Calculated properties

compound, space group, system, method, remark, result
NiSi, Pnma, "Ge-O pair (Ge on Si's site and O off-centre on a vacant Ni site), MnP type structure, 96-site supercell", RPBE on rescaled r2SCAN geometries, not checked against measurements; may include binding to the vacancy beside O, binding energy of the lowest-energy configuration found (positive = attractive) 0.278 eV
"H₂(ads) → 2 H(ads) on Si-terminated Mo₃Si(110), Cl precoverage 8.9 nm⁻²", -, supercell area of 1.35 nm², optB88-vdW//rev-vdW-DF2, not checked against measurements, "reaction energy relative to isolated adsorbed species, without coadsorbate interactions -0.21 eV"
silicon (Si), -, "complex formed by a substitutional platinum atom and the sodium interstitial, charge 0, spin 1/2, about C1 symmetry, nucleus: Si with 1 Pt at 2.32 Å and 3 Si at 2.33 to 2.38 Å, 2.32 Å from the atom with the most spin", PBEsol on HSE06 geometries, the ground state is unsure; the isotropic part lacks core polarization, Si-29 contact hyperfine constant -33.1 MHz; ²⁹Si anisotropic HFCC A_aniso (A∥ = A_iso + 2A_aniso) -9.03 MHz
"SiO₂(101) (α-cristobalite) with 4.9 single silanols/nm², post-modified with 0.6 HCl/nm²", -, "recoil ejection of SiCl from the surface, recoil group: whole SiCl, direction: outward normal, Si-O bonds to surface: 3, depth of group's Si below highest atom: 3.51 Å, cell: 1.63 nm², temperature: 0 K", r2SCAN molecular dynamics, not checked against measurements; it's so stretched that it may come apart, "kinetic energy left in the outward centre-of-mass motion of SiCl once free of the surface, estimated for a recoil of 41.5 eV 15.93 eV"
aluminum nitride (AlN), -, "complex formed by a lithium substitutional on aluminum and a sulfur substitutional on nitrogen, charge 0, spin 1/2, about Cs symmetry, nucleus: Al with 4 N at 1.89 to 1.90 Å, 1.89 Å from the atom with the most spin", DD-PBE0 on HSE06 geometries, -, quadrupole coupling constant C_Q(²⁷Al) 3.69 MHz; local spin population from Voronoi analysis -0.004 electrons
Ru₇₂Si₁₈O₁₀ in the amorphous state, -, "liquid-quenched, without atomic vibrations", LDA + Kubo-Greenwood on PBEsol geometries, "the same calculation in r2SCAN missed its lab check on glasses; its elements have begun to separate, so it may depend on the cell's size; a learned potential made the glass", residual resistivity 144 μΩ cm
monoclinic hafnia, -, "cobalt interstitial, charge -1, atom: O with 4 Hf at 2.09 to 2.35 Å, 2.9 Å from the defect", HSE06 ΔSCF on r2SCAN geometries, such values missed their lab check, O 1s core-level shift relative to the same site in the perfect crystal -0.75 eV; ΔE_B(O 1s) relative to the perfect-crystal O site average -0.49 eV
bare anatase TiO₂ (101) slab, -, "reaction Ti(tfac)2* + Htfac(g) → Ti(tfac)3* + H* (on O) (tfac = trifluoroacetylacetonate) at a top Ti atom (originally bonded to 5 O), 1.55 nm² supercell", rev-vdW-DF2//r2SCAN+rVV10, not checked against measurements; a state may be metastable; crowded by its periodic images, ΔE_rxn for the ligand-uptake step -0.66 eV
"otherwise clean Si0.5Ge0.5(001)-2×1, strained to the lattice of Si (−2.0%)", -, "reaction BCl* → B* + Cl* (decomposition of an adsorbed fragment; the group's Cl moves to a surface Si atom that is two bonds from its site) bridging the two atoms of one dimer (Si and Si), 2.36 nm² cell", rev-vdW-DF2//r2SCAN+rVV10, not checked against measurements; one random arrangement of the alloy, energy of reaction 0.39 eV
gas-phase protolysis Ni(acac)2 + CH3CH(CH3)OH → Ni(CH3CH(CH3)O)(acac) + Hacac, -, "Hacac: acetylacetone (enol), acac: acetylacetonate", ωB97M-V//ωB97X-D3(BJ), this method missed its lab check on transition metals' reaction enthalpies; a ground state's spin is unsure, enthalpy of reaction at 298 K 103.1 kJ mol⁻¹; ΔG_r at 1 bar and 100 °C 99.3 kJ mol⁻¹; ΔG_r at 1 bar and 200 °C 98.5 kJ mol⁻¹; ΔG_r at 1 bar and 300 °C 97.9 kJ mol⁻¹; ΔG_r at 1 bar and 400 °C 97.4 kJ mol⁻¹
bare α-Al2O3(0001), -, "surface Al atom (bonded to 5 O; 1.5 Å below the adsorbate-free surface's top heavy atom; one of 2 alike) beside reacted WCl6 (split into Cl5OW (with O from the slab, on Al) and Cl (on Al)), coverage 0.73 per nm²", r2SCAN ΔSCF on r2SCAN+rVV10 geometries, "its lab check passed, but had no case like this; its calibration, in a metal, may not carry over; other products may be lower", binding energy E_b of the aluminum 2p3/2 level with respect to the vacuum level of the surface without adsorbates (calibrated to one measured line) 78.67 eV
β-gallium(III) oxide, -, "complex formed by an aluminum substitutional on gallium and a vacancy on the oxygen sublattice, mean bond lengths 2.00 Å to the 6 O neighbours of the Ga site and 1.87 Å to the 3 Ga neighbours of the O site, net magnetization 1 μB at charge +1 and 0 μB at charge 0, metastable configuration of charge +1", DD-r2SCAN, one charge is never the lowest (negative U); the pair isn't bound at some charges, (+1/0) thermodynamic transition level above the valence band edge 2.82 eV; (+1/0) thermodynamic transition level below the conduction band edge 2.72 eV
"ligand redistribution between SiH₂Br₂ and SiH₄ in the gas phase, giving 2 SiH₃Br", -, -, ωB97M-V//ωB97X-D3(BJ), not checked against measurements, ΔH‡(298 K) relative to separated reactants on the singlet surface 170.0 kJ mol⁻¹
rhombohedral LAO, -, "complex formed by a fluorine substitutional on oxygen and a vacancy on the lanthanum sublattice, charge -2, atom: Al with 5 O at 1.86 to 1.91 Å and 1 F at 1.98 Å, 2.0 Å from the defect", PBEsol ΔSCF on r2SCAN geometries, "such values missed their lab check, which had only other elements", Al 2p core-electron binding energy shift (ΔCEBE) relative to the pristine lattice 0.13 eV
unsupported 8-cation-layer (011) slab cleaved from ferroelectric o-ZrO₂ (Pca21), -, "polar c axis, -1.5% in-plane biaxial strain, unpassivated", r2SCAN+rVV10, not checked against measurements; it may have no barrier to the lower form; only metastable; the k-mesh can miss a band edge, bulk-based EA of the positively polarized surface 1.21 eV; depth of the bulk conduction band minimum below the vacuum level of the negative polar face 2.99 eV
unmodified rhodium (111), -, "ordered monolayer of the phosphonic acid C7H9O3P (R-PO(OH)2 → RPO3H* + ½ H2, R = benzyl), Γ = 4.02 molecules nm⁻², 2/cell", BEEF-vdW on rev-vdW-DF2 geometries, this kind of calculation missed its lab check; such changes were mostly too negative, ΔΦ -1.46 eV
gaseous Mo(dmae), -, name: (2-dimethylaminoethoxo)molybdenum, G0W0@ωB97X-D3(BJ)//ωB97X-D3(BJ), not checked against measurements, "E_B of occupied level 19 (numbered from the HOMO, degenerate levels grouped) 19.5 eV; E_B of occupied level 20 (numbered from the HOMO, degenerate levels grouped) 21.2 eV; E_B of occupied level 21 (numbered from the HOMO, degenerate levels grouped) 23.6 eV; E_B of occupied level 22 (numbered from the HOMO, degenerate levels grouped) 23.9 eV; E_B of occupied level 23 (numbered from the HOMO, degenerate levels grouped) 28.9 eV; E_B of occupied level 24 (numbered from the HOMO, degenerate levels grouped) 29.6 eV"
otherwise H-covered GaN(0001)-2×2 with N adatoms, -, "reaction OH* + H* → H2O(g) (recombinative desorption) at an adatom and the nearest rest atom (N-H and Ga-OH), 1.05 nm² cell", HSE06-D3(BJ)//r2SCAN+rVV10, r2SCAN+rVV10 missed its lab check on barriers; other bonds change too; the saddle may be that of another motion, reverse reaction barrier relative to the adsorbed product state 2.66 eV; overall energy barrier including desorption (largest rise from any state to a later one) 3.57 eV
bare (101̄0) face of beta-Si₃N₄, -, "surface Si atom (bonded to 3 N; 0.1 Å below the adsorbate-free surface's top heavy atom; one of 2 alike) beside reacted WF6 (split into F4W (on N) and 2 × F (on Si)), θ = 0.76 nm⁻²", r2SCAN+rVV10, other products may be lower, shortest Si–N bond length 1.63 angstrom; longest Si–N bond length 1.67 angstrom
reaction Ir(MeCp)(cod)* + H* → Ir(cod)* + MeCpH* on Ir(100), -, "MeCpH: 1-methylcyclopentadiene, cod: 1,5-cyclooctadiene", r2SCAN+rVV10//rev-vdW-DF2, this method puts whole depositions too far uphill, "reaction energy relative to isolated adsorbed species, without coadsorbate interactions -3.50 eV"
gallium(III) arsenide (GaAs), -, "complex formed by a carbon substitutional on arsenic and a gallium-on-arsenic antisite, charge +1, Cs symmetry, atom: the defect's C, with 4 Ga as neighbours", r2SCAN, the structure may be metastable in r2SCAN; the ground state's spin is unsure, "ω_E (stiffest axis, all other atoms clamped) 557 cm^-1; second-highest vibrational wavenumber from the single-atom partial Hessian (all other atoms frozen) 551 cm^-1; single-atom vibrational frequency in the softest direction with all other atoms frozen 526 cm^-1"
wurtzite ZnO, P63mc, "Cr on Zn's site, charge +1, 3 unpaired electrons, no free-carrier scattering, 1e20 defects/cm³, averaged over directions", HSE06 (partly with r2SCAN force constants) + T-matrix and Boltzmann transport, the same calculation in r2SCAN missed its lab check on dopants that give free carriers; the defect's scattering is probably a little low; leaves out scattering by the defect's spin or reorientation, phonon thermal conductivity at 300 K with mean free paths limited to 20 nm by boundary scattering 9.83 W/(m·K); phonon thermal conductivity at 300 K with mean free paths limited to 100 nm by boundary scattering 18.1 W/(m·K); phonon thermal conductivity at 300 K with mean free paths limited to 1000 nm by boundary scattering 27.9 W/(m·K)
hexagonal lanthana, P3̄m1, "complex formed by a nitrogen substitutional on oxygen and a vacancy on the oxygen sublattice, charge 0, at a 4-fold site of O and a 6-fold site of O, Cs symmetry, atom: the defect's N, with 4 La as neighbours", r2SCAN, -, on-site force constant along the stiffest axis (all other atoms fixed) 12.7 eV/Å²; intermediate principal value of the onsite force-constant tensor Φ_ii (all other atoms clamped) 11.0 eV/Å²; smallest eigenvalue of the on-site force-constant matrix with all other atoms held fixed 7.70 eV/Å²
a-In-Zn-O (cation ratio In:Zn = 5:1), -, "O atom (bonded to 4 In; 2.61 Å from the defect) at an O vacancy (charge +2; the missing O was bonded to 3 In; nearest metals In at 2.3 Å, In at 2.5 Å, In at 2.8 Å, In at 3.2 Å and In at 3.2 Å)", HSE06 on r2SCAN geometries, "such values missed their lab check; a learned potential made the glass; the sign means little, as η is near 1", C_Q (e²qQ/h) of ¹⁷O -3.42 MHz
gold (Au), Fm3̄m, "vacancy-assisted yttrium migration, occupying the Au lattice site, associated with a missing Au atom", RPBE on r2SCAN geometries, not checked against measurements, "barrier to long-range 3D migration 0.58 eV; highest saddle-point energy for solute jumps, relative to the most stable solute–vacancy pair 0.58 eV; solute–vacancy binding energy (positive = attractive) 0.03 eV"
tetragonal (P42/nmc) HfO2 with uncompensated vacancies on 3.12% of the O sites, -, "clamped to the polar phase's (111) plane at 0% biaxial strain, in its own lowest orientation, Hf32O62 cell", HSE06 on r2SCAN+rVV10 geometries, not checked against measurements, "highest occupied state relative to that of the polar Pca2_1 film (anion alignment) 0.33 eV; CBM relative to the polar Pca21 film's CBM, anion-aligned 0.14 eV"
indium(III) arsenide (InAs), -, "lanthanum substitutional on indium, electrically neutral", HSE06, "from a small supercell, whose images affect the defect strongly", isotropic on-site force constant of La 8.2 eV/Å²
"thermal ALD of Mo on Mo(111) from MoO2(acac)2, then Si2H6", -, "doses: 10 Pa for 2 s then 100 Pa for 10 s, with 5 s purges, acac: acetylacetonate", a mean-field microkinetic model on r2SCAN+rVV10//rev-vdW-DF2 (worse than guessing on published processes), "this model missed its lab check; the precursor already loosens a ligand as it lands; the model has no sink for the precursor's carbon, so any that stays limits growth; no growth of Mo, with solid MoSi2 favoured; that may be false, as this functional puts deposition too far uphill", net Mo deposition per ALD cycle at 400 °C 0.00 atoms/nm²
elementary step Si₃H₈* ⟶ SiH₃SiH₂* + SiH₃* on NiSi₂(111) (Si termination) precovered with 5.2 CH₂CHCH₂/nm², -, supercell area of 1.15 nm², optB88-vdW//rev-vdW-DF2, "the same calculation in rev-vdW-DF2 missed its lab check on clean surfaces' barriers; the layer has a lower arrangement that the search missed; the surface itself rearranges; the search may have missed a lower arrangement of the layer; no saddle, and the path may rise further", energy of the highest point on the proposed path relative to the gas-phase reactant 2.29 eV
amorphous phase of Ta₃N₅, -, "reaction Ta-N + HBr → Ta-Br + H-N of one molecule with one Ta-N bond, reaction product at a typical 2.12 Å bond, attacked Ta 6-fold coordinated by N, leaving N bound to 4 Ta at 88°, 99° and 171° to the bond", r2SCAN+rVV10, a learned potential made the glass; other bonds change too, d(Ta–N) between the attacked and leaving atoms 3.46 angstrom; separation between the Ta under attack and the incoming molecule's Br 2.48 angstrom; distance d(Br–H) between the molecule's Br and the H being transferred 3.82 angstrom; separation between the departing nitrogen and the hydrogen being transferred 1.03 angstrom
interstitial C near the interface between nitrided SiO₂ and the (112̄0) face of 4H-SiC, -, "0.9 Å into the amorphous SiO2 from interface 2, bonded to 1 N at charge +2, bonded to 1 H + 1 O + 2 Si at charge -2, Fermi level at the VBM of 4H-SiC, against graphite", HISS, one site in one model; not checked against measurements, E^f (q = +2) 3.93 eV; E^f (q = +1) 4.32 eV; E^f (q = 0) 4.62 eV
CH3N(CH3)CH2CHCH2 adsorbed on Al/Cu-terminated θ-CuAl2(101), -, -, detailed balance with unit sticking on r2SCAN+rVV10//rev-vdW-DF2, the same calculation in rev-vdW-DF2 missed its lab check on binding energies, log₁₀ of the desorption rate coefficient in s⁻¹ at 200 °C -0.4; log₁₀ of the desorption rate coefficient in s⁻¹ at 300 °C 2.9; log₁₀ of the desorption rate coefficient in s⁻¹ at 400 °C 5.3